[HSE06 hybrid DFT] Cd4 S2 Se1 Te1 [I-4, #82]: onset of strong absorption (10 per μm) = 3.365 eV, reflectance at 589 nm = 18.39 %, refractive index at 589 nm = 2.475, extinction coefficient at 589 nm = 0.236, refractive index at 193 nm = 2.391, extinction coefficient at 193 nm = 1.767
[r2SCAN meta-GGA] Mg1 O3 Sn1 [Cmcm, #63]: onset of strong absorption (10 per μm) = 4.458 eV, reflectance at 589 nm = 10.78 %, refractive index at 589 nm = 1.978, extinction coefficient at 589 nm = 0.000, refractive index at 193 nm = 2.150, extinction coefficient at 193 nm = 0.479
[evGW0@r2SCAN] Al2 Br1 Cl1 S1 Se1 [Pm, #6], 2/2 superlattice: onset of strong absorption (10 per μm) = 6.523 eV, reflectance at 589 nm = 10.23 %, refractive index at 589 nm = 1.941, extinction coefficient at 589 nm = 0.000, refractive index at 193 nm = 2.609, extinction coefficient at 193 nm = 0.115
[HSE12s] Ag1 Cu1 S4 Sc2 [P2221, #17], 2/2 superlattice: onset of strong absorption (10 per μm) = 3.398 eV, reflectance at 589 nm = 19.71 %, refractive index at 589 nm = 2.597, extinction coefficient at 589 nm = 0.000, refractive index at 193 nm = 2.135, extinction coefficient at 193 nm = 1.220
[r2SCAN meta-GGA] TiO2-II [Pbcn]: onset of strong absorption (10 per μm) = 3.303 eV, refractive index at 589 nm = 2.798, extinction coefficient at 589 nm = 0.000, refractive index at 193 nm = 1.922 [lab value: TiO2 (phase not stated): refractive index = 2.71]
[revTPSS] S2 Y1 [Immm, #71]: onset of strong absorption (10 per μm) = 3.078 eV, reflectance at 589 nm = 24.61 %, refractive index at 589 nm = 2.957, extinction coefficient at 589 nm = 0.176, refractive index at 193 nm = 2.106, extinction coefficient at 193 nm = 1.827
[HSE06 hybrid DFT] chalcopyrite CuBSe2: onset of strong absorption (10 per μm) = 3.651 eV, reflectance at 589 nm = 23.07 %, refractive index at 589 nm = 2.848, extinction coefficient at 589 nm = 0.000, refractive index at 193 nm = 2.104, extinction coefficient at 193 nm = 1.838
[HSEsol] Cu4Ge2TeSSe4 [Cm], 1 + 1 superlattice: onset of strong absorption (10 per μm) = 1.422 eV, reflectance at 589 nm = 33.62 %, refractive index at 589 nm = 3.252, extinction coefficient at 589 nm = 1.232, refractive index at 193 nm = 2.310, extinction coefficient at 193 nm = 1.619
[GGA-PBEsol] Cs3 Rb3 Se5 Te1 [P31m, #157], 1/1 superlattice: onset of strong absorption (10 per μm) = 2.489 eV, reflectance at 589 nm = 19.24 %, refractive index at 589 nm = 2.561, extinction coefficient at 589 nm = 0.065, refractive index at 193 nm = 1.403, extinction coefficient at 193 nm = 0.811
[GGA-PBEsol] Ba1 Hg1 O2 [R-3m, #166]: onset of strong absorption (10 per μm) = 3.166 eV, reflectance at 589 nm = 13.82 %, refractive index at 589 nm = 2.184, extinction coefficient at 589 nm = 0.000, refractive index at 193 nm = 1.718, extinction coefficient at 193 nm = 1.386
[HSE06 hybrid DFT] TlAgS [P4/nmm]: onset of strong absorption (10 per μm) = 2.173 eV, reflectance at 589 nm = 30.05 %, refractive index at 589 nm = 3.372, extinction coefficient at 589 nm = 0.409, refractive index at 193 nm = 1.999, extinction coefficient at 193 nm = 1.893
[BEEF-vdW] Ga4 S1 Se4 Te1 [Imm2, #44], 1/1 superlattice: onset of strong absorption (10 per μm) = 2.664 eV, reflectance at 589 nm = 24.83 %, refractive index at 589 nm = 2.984, extinction coefficient at 589 nm = 0.080, refractive index at 193 nm = 1.840, extinction coefficient at 193 nm = 2.032
[r2SCAN meta-GGA] Sr2MgZnP2F2 [P21/m], 2 + 2 superlattice: onset of strong absorption (10 per μm) = 3.165 eV, reflectance at 589 nm = 21.96 %, refractive index at 589 nm = 2.764, extinction coefficient at 589 nm = 0.002, refractive index at 193 nm = 1.077, extinction coefficient at 193 nm = 2.112
[HSE06 hybrid DFT] Pb3 S1 Se1 Sn1 Te2 [Cm, #8], 1/1 superlattice: onset of strong absorption (10 per μm) = 1.440 eV, reflectance at 589 nm = 53.03 %, refractive index at 589 nm = 5.752, extinction coefficient at 589 nm = 1.843, refractive index at 193 nm = 1.047, extinction coefficient at 193 nm = 1.682
[GGA-PBEsol] Ga2 Te3 [I41md, #109]: onset of strong absorption (10 per μm) = 2.085 eV, reflectance at 589 nm = 34.94 %, refractive index at 589 nm = 3.823, extinction coefficient at 589 nm = 0.494, refractive index at 193 nm = 1.300, extinction coefficient at 193 nm = 2.141
[r2SCAN meta-GGA] As2 La1 O2 Y1 Zn2 [P21/m, #11], 2/2 superlattice: onset of strong absorption (10 per μm) = 2.537 eV, reflectance at 589 nm = 32.08 %, refractive index at 589 nm = 3.612, extinction coefficient at 589 nm = 0.026, refractive index at 193 nm = 1.455, extinction coefficient at 193 nm = 1.886
[MVS] ordered Sn0.5Ge0.5Se2 [I-4, #82], 1/1 superlattice: onset of strong absorption (10 per μm) = 2.912 eV, reflectance at 589 nm = 20.88 %, refractive index at 589 nm = 2.683, extinction coefficient at 589 nm = 0.000, refractive index at 193 nm = 2.060, extinction coefficient at 193 nm = 1.570
[CAM-B3LYP] Cd2 Se1 Te3 Zn2 [R3m, #160], 2/2 superlattice (remark: doubtful: differences from other cells or methods may come from unequal k-meshes, smearings or other settings): onset of strong absorption (10 per μm) = 4.813 eV, reflectance at 589 nm = 16.20 %, refractive index at 589 nm = 2.347, extinction coefficient at 589 nm = 0.000, refractive index at 193 nm = 3.455, extinction coefficient at 193 nm = 1.028
[DD-r2SCANH] As1 O1 Y1 Zn1 [P4/nmm, #129]: onset of strong absorption (10 per μm) = 3.109 eV, reflectance at 589 nm = 27.98 %, refractive index at 589 nm = 3.246, extinction coefficient at 589 nm = 0.000, refractive index at 193 nm = 1.296, extinction coefficient at 193 nm = 2.255
[GGA-PBEsol] Al1 Cu2 Ga1 S4 [I-4, #82], 1/1 superlattice: onset of strong absorption (10 per μm) = 2.338 eV, reflectance at 589 nm = 28.58 %, refractive index at 589 nm = 3.287, extinction coefficient at 589 nm = 0.173, refractive index at 193 nm = 2.426, extinction coefficient at 193 nm = 1.852
[r2SCAN meta-GGA] Ag4 S1 Se4 Si2 Te1 [Cm, #8], 1/1 superlattice: onset of strong absorption (10 per μm) = 2.146 eV, reflectance at 589 nm = 30.03 %, refractive index at 589 nm = 3.370, extinction coefficient at 589 nm = 0.410, refractive index at 193 nm = 1.992, extinction coefficient at 193 nm = 1.647
[r2SCAN meta-GGA] In1 K2 O4 Sc1 [P-3m1, #164], 1/1 superlattice: onset of strong absorption (10 per μm) = 4.885 eV, reflectance at 589 nm = 10.51 %, refractive index at 589 nm = 1.960, extinction coefficient at 589 nm = 0.000, refractive index at 193 nm = 2.057, extinction coefficient at 193 nm = 0.527
[revM06] Ca1 O4 Sb2 [C2/m, #12]: onset of strong absorption (10 per μm) = 5.519 eV, reflectance at 589 nm = 12.08 %, refractive index at 589 nm = 2.066, extinction coefficient at 589 nm = 0.000, refractive index at 193 nm = 2.962, extinction coefficient at 193 nm = 0.418
[M08-SO] Al1 Be4 Co1 [F-43m, #216]: onset of strong absorption (10 per μm) = 3.074 eV, reflectance at 589 nm = 37.26 %, refractive index at 589 nm = 4.134, extinction coefficient at 589 nm = 0.000, refractive index at 193 nm = 2.645, extinction coefficient at 193 nm = 2.830